DFT results

At the rev-vdW-DF2 level, the band of the Si-H stretch of SiH bonded to Ge and two Si (one mode per cell) at the reacting site after the step SiH3CH3(g) → SiH2CH3* + H* (at two bonded surface atoms (bare Ge and bare Ge)) on otherwise H-saturated Si(110) surface (1.3 nm² per periodic cell) (remark: the product may have lower forms) shows a harmonic vibrational frequency of 2069 cm^-1.
According to r2SCAN, cubic Ag (space group Fm-3m) (fully relaxed (111)[-1-12] shear deformation) has a small-strain shear modulus of 18.3 GPa.
According to harmonic transition-state theory on optB88-vdW//rev-vdW-DF2, the reaction Ru(EtCp)(dmpd)* → Ru(CH3C(CH)CHC(CH2)CH3)(EtCp)* + H* on Ru(10-15) precovered with 5.9 NH per nm² (1.69 nm² cell, dmpd: 2,4-dimethylpentadienyl) (remark: the same calculation in rev-vdW-DF2 missed its lab check on clean surfaces' barriers; the layer rearranges into a higher form than its reference, and a lower one may exist; the search may have missed a lower arrangement of the layer; may be too fast, as any rise to the separated fragments isn't counted) has a log10(kf/s⁻¹) at 200 °C of 11.9, a log10(kf/s⁻¹) at 300 °C of 12.1, a log10(kf/s⁻¹) at 400 °C of 12.3 and a log10 of the unblocked reaction probability per gas-surface encounter at 300 °C (no blocking by the layer) of 0.0.
According to PBEsol, a free-standing 1.19 nm diameter [10-10] nanowire of Co (space group P63/mmc) (46 atoms per repeat) has an average relaxation-induced bond strain with respect to the ideal as-cut geometry of -1.2 % and a largest center-to-center distance between atoms across the nanowire of 11.4 Å.
According to r2SCAN with a full core hole, an O atom (neighbours In at 2.11 Å (which has 6 O), In at 2.16 Å (6 O), Zn at 2.27 Å (5 O), In at 2.32 Å (6 O)) in amorphous multicomponent oxide with In, Ga and Zn cations in a mole ratio of 3:2:1 (sample 3, generated by quenching, no defect introduced, smeared by 1 eV, energy axis anchored to the peak position measured for ZnO) (remark: not checked against measurements; a learned potential made the glass) has an O K-edge absorption cross section at the 1st of 2 peaks of 1.13 Mb and a σ_abs at O K-edge peak 2 of 2 of 0.78 Mb.
At the r2SCAN+rVV10 level, an F atom (bonded to C) of intact adsorbed CH2F2 on OH-terminated m-HfO2(-111) (terminal OH: 2.3 nm⁻², bridging OH: 2.3 nm⁻²) (θ = 0.76 nm⁻²) shows a d(F–C) of 1.35 Å and a height along the surface normal, measured from the adsorbate-free slab's topmost heavy atom of 1.9 Å.
At the r2SCAN molecular dynamics level, one impact of a neutral 25 eV Ar atom on α-quartz SiO2(0001) with 9.7 geminal silanols per nm², after adding 5.6 HCl per nm² (incident along the normal, on a line that passes 1.41 Å from Cl 2.6 Å above the top and 1.92 Å from H 2.7 Å above the top, slab at 0 K) (remark: not checked against measurements; one trajectory, not a mean) shows an exit angle of the HCl (loose before the impact) ejected from the front (from the normal) of 51 degrees, a θf (scattered Ar, from normal) of 21 deg and a scattering angle θ of reflected argon (from the direction of incidence) of 159 deg.
At the optB88-vdW//rev-vdW-DF2 level, the reaction Hf(NH)Cl2* + H* → Hf(NH)Cl* + HCl* on the Hf/N-terminated HfN(100) surface (remark: the same calculation in rev-vdW-DF2 missed its lab check; the path's real top is probably higher; a lower minimum lies just before the saddle; only an estimate, as no saddle converged; a reactant or product has no intact minimum) shows an activation energy Ea (reference: reactants adsorbed separately) of 2.96 eV.
At the r2SCAN ΔSCF on HSE06 geometries level, an added F atom (bonded to 1 Sn at 2.10 Å, 1 Ga at 2.12 Å and 1 Zn at 2.18 Å; 5.9 Å into the amorphous InGaZnO4 from the interface) at Sn on Ga's site with added F (charge 0; 5.0 Å into the amorphous InGaZnO4 from the interface) in a stack of SiO2 on InGaZnO4 (both amorphous, model 2) (remark: atoms' shifts narrowly missed their lab check; one small model of the interface) shows a F 1s core level to amorphous InGaZnO4 VBM energy separation (calibrated to one measured peak) of 683.03 eV.
According to HISS, a Si dangling bond bonded back to two Si atoms and one O atom near the interface between SiO2 and Si(001), model 3 (0.7 Å into the Si from interface 2, total charge 0, reaction: Si-H + H′2 → Si-H′ + HH′) (remark: one path at one site in one model; the same calculation in HSE06 missed its lab check) has an ETS − EIS of 1.65 eV.
At the ωB97M-V//ωB97X-D3(BJ) level, the gas-phase proton-transfer reaction Ta(NH2)Br4 + NH3 → Ta(NH2)2Br3 + HBr shows an Eckart tunneling correction factor for the highest transition state at 100 °C of 1, an Eckart tunneling correction factor for the highest transition state at 200 °C of 1, an Eckart tunneling correction factor for the highest transition state at 300 °C of 1 and an Eckart tunneling correction factor for the highest transition state at 400 °C of 1.
At the r2SCAN level, cleavage along a (100) plane decorated with He interstitials in cubic Cu (space group Fm-3m) (Γ_He = 3.92 nm⁻² (1 per 4 primitive 2D cells), cell charge q = 0, cleaved between atomic planes spaced by 1.79 Å) (remark: not checked against measurements) shows a change in relaxed cleavage energy per helium atom (energy of segregation from the crystal to the cleaved surface, negative means embrittlement) of -4.23 eV, a relative shift of the relaxed separation work from the pure-crystal value of -76.3 % and an energy per unit cross-sectional area to cleave into two relaxed surfaces of 0.825 J/m².
According to r2SCAN-D4/SMD//B3LYP-D4 with no outer waters, the aqueous conversion of [Cr(C2H4NO2)2(H2O)2]⁺ (octahedral, quartet, ligand bound by 2 amine N and 2 carboxyl O) to [Cr(C2H4NO2)(C2H5NO2)(OH)(H2O)2]⁺ (octahedral, quartet, ligand bound by 1 amine N and 2 carboxyl O, protonated at amine N) (balanced by liquid water; ligand, in any protonation state: glycinate) (remark: not checked against measurements) has a standard ΔG at 25 °C of 21.3 kJ/mol.
According to ωB97M-V/SMD//B3LYP-D4, the aqueous cleavage of the Si-O bond of Si-OH at a corner of the cube Si8O12, whose other corners bear H (a cluster model of SiO2) by OH⁻ (3 additional explicit water molecules, 1 M etchant, associative mechanism) (remark: this method missed its lab check) has an electronic energy change on forming the reactant complex from the isolated reactants of -91.3 kJ/mol, an electronic energy of TS1 (Si–O bond formation and H transfer) relative to the separated reactants of -26.5 kJ/mol, an adduct-intermediate electronic energy measured from the reactants at infinite separation of -74.6 kJ/mol, an electronic energy ΔEel of the second TS (H transfer with rupture of the Si–O bond) referenced to the infinitely separated reactants of -25.6 kJ/mol and an electronic energy of the post-reactive complex measured from the reactants at infinite separation of -91.7 kJ/mol.
At the r2SCAN level, an In atom (bonded to 5 O; 2.29 Å from the defect) at an O vacancy (charge +2; the missing O was bonded to 4 In; nearest metals In at 2.2 Å, In at 2.3 Å, In at 2.3 Å, In at 2.5 Å and In at 3.6 Å) in amorphous In-Ga-O with In:Ga = 2:1 (remark: such values missed their lab check, which had only other elements; a learned potential made the glass) shows a ¹¹⁵In NQCC (C_Q) of 107 MHz and an asymmetry parameter of the nuclear quadrupole interaction of 0.71.
At the DD-r2SCAN level, an O interstitial (O(i)) in A-type La2O3 (spin-polarized, total moment 0 μB at charge state +2 and 1 μB at charge state +1, not the lowest-energy structure but a metastable one at charge state +1) (remark: one charge is never the lowest (negative U); one vibration describes it poorly; such values missed their lab check) shows a 1D effective phonon energy ħΩ, charge +2, +2/+1 CCD of 66 meV and a 1D effective phonon energy ħΩ, charge +1, +2/+1 CCD of 21 meV.